Calculated properties

Formula  Space group  System  Method  Mean atomic volume [Å3/atom]
Ti3Pt4  I4/mmm  -0.8% uniaxial strain along [100]  HSEsol  15
rock salt magnesium selenide  -  at 4.5 GPa  DFT-PBEsol  19